Calculated properties

r²SCAN gives Ga2Ca3SrSi6 (P3m1) a formation energy of -0.45 eV per atom.

vdW-DF3-opt2 predicts that Mo2SnO8 (C2/m) has a formation energy of -1.96 eV per atom.